Simulation summary

- LaLuO3(100) [Pnma] on Ag(110) [Fm-3m]: r²SCAN+rVV10 (remark: this method missed its lab check) static permittivity of the film along the normal 25.5